Simulation summary

We ran DFT (PBEsol) on BaO₆SrTiZr in P4₂/m, tetragonal and found that its computed direct band gap is 2.481 eV. We ran DFT (PBE) on Al4TeSeS2 in P3m1 and found that its computed direct band gap is 1.220 eV. When SbScSe₃ in R3m, rhombohedral is calculated with hybrid DFT (HSE06), the computed direct band gap is 1.099 eV. When B1 IK is calculated with DFT (PBE), the computed direct band gap is 4.026 eV. When it is measured, the band gap is 6.3 eV (direct). We ran optB88-vdW on HfSSe in P3m1 and found that its computed direct band gap is 1.626 eV. We ran GFN1-xTB (tight binding) on ordered Si₀.₅Ge₀.₅ in Cm, monoclinic (-2% equibiaxial strain in (010)) (remark: doubtful: the gap is so narrow that the bands may be crossed or inverted) and found that its computed direct band gap is 0.286 eV. When ordered Li₀.₅K₀.₅Br in P4/mmm, tetragonal is calculated with DFT (PBE), the computed direct band gap is 3.381 eV. When SnSi2O6 in C222 (+2.4% uniaxial strain along [010]) is calculated with HSE06@PBE, the computed direct band gap is 5.103 eV.